Computed values

HSE06 gives Cu(i)–Sc(Hf) in m-hafnium oxide (charge -1, spin 1/2, about C1 symmetry, nucleus: Hf with 7 O at 2.03 to 2.28 Å, 4.35 Å from the atom with the most spin) (remark: hardly checked against measurements for such a metal; this charge is never the stable one; the orbital term is left out, and may be large; the isotropic part lacks core polarization) a hafnium-177 hyperfine interaction tensor eigenvalue closest to zero of 40.3 MHz, an intermediate-magnitude principal value of the ¹⁷⁷Hf hyperfine tensor of 41.1 MHz and a ¹⁷⁷Hf principal hyperfine coupling constant (largest in magnitude) of 44.3 MHz.